DFT results

## hexagonal tungsten carbide, substitutional Fe on the W site (Fe_W), 1-in-18 replacement
r2SCAN results
ΔE_sub: 2.59 eV

## Au12Ge (gold germanide) (Im-3, cubic), (0 0 1) slab, 3.8 Å thick film
HISS results
workfunction: 5.39 eV

## Mn-Ga compound Mn5Ga6 (Immm, orthorhombic), (0 0 1) slab, 5.9 Å thick film
PBEsol results
calculated E_gap: 0.00 eV

## K2NaYI6 (R3), Te substituting for I (site 2 of 2), 1 in 18
LDA results
net spin magnetic moment per cell: 1.001 μB
maximum site-projected spin moment: 0.395 μB

## Sr-Ru-Ir-Ga compound SrRuIr2Ga4 (R-3m, rhombohedral)
r2SCAN results
a-axis length: 4.213 Å
unit-cell edge length c: 27.60 Å

## Li2CaAg2P2 (lithium calcium silver phosphide) (R-3m, rhombohedral), (10-11) slab, 3.6 Å thick film
MS-B86bl results
remark: doubtful: it includes the strain energy of another functional's geometry
surface energy: 0.90 J m-2

## Co-Al compound CoAl7 (P2/m, monoclinic), substitutional Ga on the Al site (Ga_Al) (site 2 of 5), 1-in-28 replacement
r2SCAN results
ΔE_sub: 0.10 eV

## PdTaF6 (C2/m)
rVV10 results
remark: without LO-TO splitting
highest Γ-point phonon frequency: 644 cm⁻¹

## (11-20) Ca3SeC3 surface (P-6m2, hexagonal), 8.1 Å thick film
HSE06 results
⟨dNN⟩: 2.024 Å
slab thickness between the outermost nuclei: 6.925 Å
minimum distance between any two atoms: 1.316 Å

## YSc4In3N8 (yttrium scandium indium nitride) (Pm, monoclinic), neutral N vacancy (V_N) (site 2 of 8), 32-atom supercell, elemental reference states
PBEsol results
defect formation enthalpy ΔHf: 3.15 eV

## Ca-Rh-Bi compound CaRhBi (Pnma, orthorhombic), (1 0 0) slab, 14.6 Å thick film
PBEsol results
workfunction: 4.04 eV

## V-Rh compound VRh5, (010) film, approximately 11 Å thick, with Ir on the outermost Rh sites
HSE06 results
DOS near EF (about ±0.2 eV): 0.666 states/eV per atom

## Pd-Au-In compound Pd8AuIn2 (Immm, orthorhombic)
r2SCAN results
ΔHf: -0.32 eV/atom

## CsGdS2 (cesium gadolinium sulfide) (P63/mmc, hexagonal), neutral Gd vacancy (V_Gd), simulation box of 32 atoms
PBEsol+SOC results
remark: doubtful: the run may have ended in a false, metastable or unconverged electronic or spin state
net spin magnetic moment per cell: 45.7 μB

## Hf4Zr3C7 (hafnium zirconium carbide) (R3m, rhombohedral), neutral C vacancy (V_C) (site 5 of 7), 42-atom supercell, elemental reference states
PBEsol results
defect formation enthalpy ΔHf: 1.02 eV

## Ni3Sn2Sb (nickel tin antimonide) (Cmcm, orthorhombic), (1 0 0) slab, 5.9 Å thick film
HISS results
remark: doubtful
DOS near EF (about ±0.2 eV): 0.264 states/eV per atom

## Pd6Sn2Te (P-62m), neutral Pd vacancy (12-fold site), 27-atom cell
r2SCAN-L results
DOS near EF (about ±0.4 eV): 0.388 states/eV per atom

## Mg-La-Pd compound Mg2LaPd2 (I4/mmm, tetragonal)
PET-OMat-S (machine-learned potential) results
VRH shear modulus G: 15.40 GPa
E_Hill: 42.94 GPa
C11: 79.18 GPa
C12: 60.15 GPa
C13: 56.72 GPa
C33: 108.7 GPa

## Mg-Co compound Mg4Co (C2/c, monoclinic), (0 0 1) slab, 7.8 Å thick film
PBEsol results
⟨dNN⟩: 2.492 Å
slab thickness between the outermost nuclei: 6.609 Å
minimum distance between any two atoms: 2.258 Å

## (0 1 0) Cd2Hg2STe3 surface (Cm, monoclinic), 6.7 Å thick film
r2SCAN results
⟨dNN⟩: 2.661 Å
slab thickness between the outermost nuclei: 5.030 Å
minimum distance between any two atoms: 2.482 Å

## Hf2PtSe4Te2 (Cm, monoclinic)
r2SCAN+D3(BJ) results
directionally averaged hole effective mass (harmonic mean): 0.242 mₑ

## NaScS2 (sodium scandium sulfide) (R-3m, rhombohedral)
HSE06 results
ΔHf: -1.96 eV/atom

## Ta-Nb-Ni compound TaNbNi10 (P-1, triclinic)
r2SCAN results
calculated E_gap: 0.00 eV

## (11-20) HfTa3C2As2 surface (P3m1, trigonal), 5.0 Å thick film
PET-OMat-S (machine-learned potential) results
surface energy: 2.05 J m-2

## gray tin (tin), substitutional Re impurity, 1 in every 32 substituted
PBEsol results
remark: doubtful
DOS near EF (about ±0.4 eV): 0.262 states/eV per atom

## (0 1 0) potassium hexafluoroarsenate surface (C2/m, monoclinic), 3.8 Å thick film
HSE06 results
ionization energy: 10.99 eV

## InSbSTe2 (Pm), sheet, 1 layer
vdW-DF results
calculated E_gap: 0.56 eV

## HfTiN (hafnium titanium nitride) (C2/m, monoclinic), (0 0 1) slab, 19.4 Å thick film
r2SCAN results
calculated E_gap: 0.00 eV

## CsK2Li3Se3O12 (Imm2, orthorhombic)
HSE06 results
crystallographic density Dx: 2.786 g/cc
⟨dNN⟩: 1.866 Å
a-axis length: 5.752 Å
lattice parameter b: 17.18 Å
unit-cell edge length c: 7.969 Å
average distance between Cs and its 16 nearest neighbours: 3.415 Å

## GaBiTe2 (gallium bismuth telluride) (R-3m, rhombohedral)
MS2 results
calculated E_gap: 0.15 eV

## MgInVO4 (magnesium indium vanadium oxide) (Imma, orthorhombic)
OFR2 results
DOS near EF (about ±0.4 eV): 0.338 states/eV per atom
spin polarization P close to the Fermi level: 99.98 %
maximum site-projected spin moment: 1.829 μB

## Ba2Pt5Si (barium platinum silicide) (I4mm, tetragonal), substitutional In on the Si site (In_Si), 1-in-4 replacement
r2SCAN results
ΔE_sub: 1.68 eV